Calculated properties

r2SCAN run on MgRuF₆ in R3̄ finished: magnitude of e²qQ/h at the Ru site = 279 MHz, highest pure quadrupole resonance frequency of ruthenium = 83.6 MHz, principal component of the electric field gradient at the fluorine site = 14.9 ×10²¹ V/m², quadrupole asymmetry parameter for fluorine = 0.22